compound & space group & method & shear modulus [GPa] & Young's modulus [GPa] \\
\hline
Ti$_{6}$PtBi & Pm$\bar{3}$ & DFT-r2SCAN & 71 & 182 \\
spinel CdRh$_{2}$O$_{4}$ & - & DFT-PBEsol & 42 & 117 \\